DFT results

clean Ru(0001) surface, reaction RuO4 → RuO4* (between the inhibitors) at a full inhibitor layer of 1-octanethiol (bound by OctSH → C8H17S* + ½ H2; 5.7 per nm²), 1.57 nm² cell, gas at 10 Pa | transition-state theory on r2SCAN+rVV10 (remark: not checked against measurements; from a constrained structure, not a true saddle; the adsorbed precursor is ionized, so this holds only at about one per cell; the inhibitors move aside, over an unknown barrier; the top may be a constrained point on the way into the layer; with estimated vibrations) | log10 of the net rate per site in s⁻¹, ignoring competing reactions (150 °C): 1.3 | log10 of the net rate per site in s⁻¹, ignoring competing reactions (250 °C): 1.2 | log10 of the net rate per site in s⁻¹, ignoring competing reactions (350 °C): 1.1
amorphous HfO2 film surface with an areal OH density of 6.7/nm², reaction O-H* + Hf(NMe2)4 → O-Hf(NMe2)3* + HNMe2 (Hf(NMe2)4 = tetrakis(dimethylamido)hafnium) at a full inhibitor layer of imidazole (bound by imidazole + OH* → C3H3N2* + H2O; 3.3 per nm²), 1.19 nm² cell, gas at 10 Pa | transition-state theory on rev-vdW-DF2//r2SCAN+rVV10 (remark: not checked against measurements; one patch of a glass that a learned potential made; with estimated vibrations) | log10 of the net rate per site in s⁻¹, ignoring competing reactions (150 °C): 4.1 | log10 of the net rate per site in s⁻¹, ignoring competing reactions (250 °C): 4.0 | log10 of the net rate per site in s⁻¹, ignoring competing reactions (350 °C): 2.8
bare W(110), reaction C7H18NSi* + H2O → SiMe3(NEt2) + OH* at a full inhibitor layer of (diethylamino)trimethylsilane (bound by SiMe3(NEt2) → SiC7H18N* + ½ H2; 2.0 per nm²), 1.48 nm² cell, gas at 10 Pa | transition-state theory on r2SCAN+rVV10 (remark: this method missed its lab check on layers' densities and losses; the loss may only thin the layer) | log10 of the net rate per site in s⁻¹, ignoring competing reactions (150 °C): -7.0 | log10 of the net rate per site in s⁻¹, ignoring competing reactions (250 °C): -5.3 | log10 of the net rate per site in s⁻¹, ignoring competing reactions (350 °C): -4.1 | log10 of the net rate per site in s⁻¹, ignoring competing reactions (450 °C): -3.3
amorphous SiO2 with a methylated surface, used as a model of SiOCH, having 2.8 Si-CH3 and 1.4 OH per square nanometer, reaction O-H* + SiH(NMe2)3 → O-SiH(NMe2)2* + HNMe2 (SiH(NMe2)3 = tris(dimethylamino)silane) at a full inhibitor layer of (dimethylamino)trimethylsilane (bound by SiMe3(NMe2) + H* → SiC3H9* + C2H7N; 0.7 per nm²), 1.45 nm² cell, gas at 10 Pa | transition-state theory on HSE06-D3(BJ)//r2SCAN+rVV10 (remark: not checked against measurements; one patch of a glass that a learned potential made; the slab may have a lower form; with estimated vibrations) | log10 of the net rate per site in s⁻¹, ignoring competing reactions (150 °C): -20.6 | log10 of the net rate per site in s⁻¹, ignoring competing reactions (250 °C): -17.3 | log10 of the net rate per site in s⁻¹, ignoring competing reactions (350 °C): -15.0
amorphous Ta2O5 film surface with an areal OH density of 4.7/nm², reaction O-H* + MoCl5 → O-MoCl4* + HCl at a full inhibitor layer of butanethiol (bound by BuSH + OH* → C4H9S* + H2O; 3.1 per nm²), less one molecule per cell,, 1.27 nm² cell, gas at 10 Pa | transition-state theory on rev-vdW-DF2//r2SCAN+rVV10 (remark: not checked against measurements; from a constrained structure, not a true saddle; one patch of a glass that a learned potential made; the products lie above the transition state; the slab has a lower form; with estimated vibrations) | log10 of the net rate per site in s⁻¹, ignoring competing reactions (250 °C): 2.5 | log10 of the net rate per site in s⁻¹, ignoring competing reactions (400 °C): 2.0 | log10 of the net rate per site in s⁻¹, ignoring competing reactions (550 °C): 1.6
clean TiN(100) surface, reaction SiH3(NSi2H6) → SiH2(NSi2H6)* + H*, 1.16 nm² cell, gas at 10 Pa | transition-state theory on rev-vdW-DF2//r2SCAN+rVV10 (remark: this method missed its lab check on sticking probabilities; assumes that the H is carried off) | log10 of the net rate per site in s⁻¹, ignoring competing reactions (150 °C): 1.4 | log10 of the net rate per site in s⁻¹, ignoring competing reactions (250 °C): 1.6 | log10 of the net rate per site in s⁻¹, ignoring competing reactions (350 °C): 0.8 | log10 of the net rate per site in s⁻¹, ignoring competing reactions (450 °C): 0.3
clean Cu(111) surface, reaction CoCp(CO)2 → Co(CO)2* + C5H5* (CoCp(CO)2 = dicarbonyl(cyclopentadienyl)cobalt), 0.88 nm² cell, gas at 10 Pa | transition-state theory on r2SCAN+rVV10 (remark: this method missed its lab check on sticking probabilities; a lower path may exist; a structure isn't fully relaxed; its electronic state is in doubt; the path was followed in a higher electronic state; the product can fall back, so it assumes a further step that takes 1 s; the saddle may be that of another motion; with estimated vibrations) | log10 of the net rate per site in s⁻¹, ignoring competing reactions (150 °C): -1.4 | log10 of the net rate per site in s⁻¹, ignoring competing reactions (250 °C): -2.2 | log10 of the net rate per site in s⁻¹, ignoring competing reactions (350 °C): -3.9 | log10 of the net rate per site in s⁻¹, ignoring competing reactions (450 °C): -5.2
clean Rh(111) surface, reaction MoO2Cl2 → MoOCl2* + O* at a full inhibitor layer of aniline (bound by aniline → C6H6N* + ½ H2; 3.0 per nm²), 0.99 nm² cell, gas at 10 Pa | transition-state theory on r2SCAN+rVV10 (remark: not checked against measurements; an unconfirmed saddle; r2SCAN+rVV10's magnetism here may be an artefact; the product can fall back, so it assumes a further step that takes 1 s; with estimated vibrations) | log10 of the net rate per site in s⁻¹, ignoring competing reactions (250 °C): -10.8 | log10 of the net rate per site in s⁻¹, ignoring competing reactions (400 °C): -11.4 | log10 of the net rate per site in s⁻¹, ignoring competing reactions (550 °C): -11.7
hydroxylated wurtzite ZnO(0001), with 5.6 bridging OH per nm², reaction Hf(NMe2)4 → Hf(NMe2)3* + NMe2* (Hf(NMe2)4 = tetrakis(dimethylamido)hafnium) at a full inhibitor layer of (dimethylamino)trimethylsilane (bound by SiMe3(NMe2) + H* → SiC3H9* + C2H7N; 2.8 per nm²), 1.44 nm² cell, gas at 10 Pa | transition-state theory on r2SCAN+rVV10 (remark: not checked against measurements; an unconfirmed saddle; in the adsorbed product the ligand only bridges to the surface; the polar slab has an unscreened field; the product can fall back, so it assumes a further step that takes 1 s; with estimated vibrations) | log10 of the net rate per site in s⁻¹, ignoring competing reactions (150 °C): -29.1 | log10 of the net rate per site in s⁻¹, ignoring competing reactions (250 °C): -27.0 | log10 of the net rate per site in s⁻¹, ignoring competing reactions (350 °C): -26.0
model ruthenium native oxide, disordered RuO2 on Ru(0001), OH density 3.8 per nm², reaction O-H* + HfCp(OMe)3 → O-Hf(OMe)3* + CpH (HfCp(OMe)3 = (cyclopentadienyl)trimethoxohafnium), 1.57 nm² cell, gas at 10 Pa | transition-state theory on r2SCAN+rVV10 (remark: this method missed its lab check on sticking probabilities; includes a change of the surface's moments; includes a rearrangement of the surface; one patch of a glass that a learned potential made; other bonds change too; with estimated vibrations) | log10 of the net rate per site in s⁻¹, ignoring competing reactions (150 °C): -6.4 | log10 of the net rate per site in s⁻¹, ignoring competing reactions (250 °C): -1.8 | log10 of the net rate per site in s⁻¹, ignoring competing reactions (350 °C): 0.7 | log10 of the net rate per site in s⁻¹, ignoring competing reactions (450 °C): 0.9
amorphous Al2O3 with 7.2 OH per nm², reaction [C6H6N]* + InMe3 → Me* + [C6H6N]InMe2 (InMe3 = trimethylindium) at a full inhibitor layer of aniline (bound by aniline + OH* → C6H6N* + H2O; 4.5 per nm²), 1.11 nm² cell, gas at 10 Pa | transition-state theory on optB88-vdW//r2SCAN+rVV10 (remark: not checked against measurements; one patch of a glass that a learned potential made; the slab has a lower form; with estimated vibrations) | log10 of the net rate per site in s⁻¹, ignoring competing reactions (150 °C): -22.8 | log10 of the net rate per site in s⁻¹, ignoring competing reactions (250 °C): -19.1 | log10 of the net rate per site in s⁻¹, ignoring competing reactions (350 °C): -16.5